Within r2SCAN on HSE06 geometries, a Ge vacancy in rutile germanium dioxide (P4_2/mnm) (charge -2, spin 1, about Ci symmetry, nucleus: Ge with 6 O at 1.87 to 1.94 Å, 3.27 Å from the atom with the most spin, mean of 2 alike) is found to have a nuclear quadrupole coupling constant CQ of ⁷³Ge of 16.3 MHz and an atomic spin population (Voronoi partitioning) of -0.001 electrons.